Sr on Hf's site next to Y on Hf's site in monoclinic HfO2 (P21/c) was studied in hybrid DFT (HSE06) (remark: the host may rearrange around Sr_Hf–Y_Hf(-1); the host may rearrange around Sr_Hf(0)), where its binding energy of the complex ((Sr<sub>Hf</sub>-Y<sub>Hf</sub>)′ formed from Sr<sub>Hf</sub><sup>×</sup> + Y<sub>Hf</sub>′, positive if bound) equals 0.45 eV.